DFT results

1. TbInO3 (space group P63cm): r2SCAN formation energy -2.87 eV/atom
2. C16H12Br2N2 (space group Cc): r²SCAN+rVV10 formation energy 0.02 eV/atom
3. Ca8Rh3Au2 (space group Cmmm): r2SCAN formation energy -0.46 eV/atom
4. AgCo(SO4)2 (space group P-1): r²SCAN+U formation energy -1.29 eV/atom
5. Y3GaSn2 (space group Pnma): r2SCAN formation energy -0.77 eV/atom
6. C13H14Co (space group Pc): r²SCAN+rVV10 formation energy 0.01 eV/atom
7. BaAu2BiSb (space group P2_1/m): r²SCAN+rVV10 formation energy -0.65 eV/atom
8. La2Ir3AuGa4 (space group P-4m2): r2SCAN formation energy -0.75 eV/atom
9. Ag3ZnGa3 (space group P6_3/m): r2SCAN formation energy 0.07 eV/atom
10. Zn2NiTeO6 (space group C2/c): r²SCAN+U formation energy -1.42 eV/atom
11. Ca2Pt3GaSi4 (space group P-4m2): r2SCAN formation energy -0.87 eV/atom
12. Y5Rh2Cu (space group I4/mcm): r2SCAN formation energy -0.52 eV/atom
13. SrCa2CrF8 (space group Pmmm): r²SCAN+U formation energy -3.80 eV/atom
14. CsRb2CdBr5 (space group I4/mcm): r²SCAN+rVV10 formation energy -1.71 eV/atom
15. ScPt2Zn2Ga2 (space group R-3m): r2SCAN formation energy -0.72 eV/atom
16. C28H34CoN4O12 (space group P-1): r²SCAN+rVV10 formation energy -0.39 eV/atom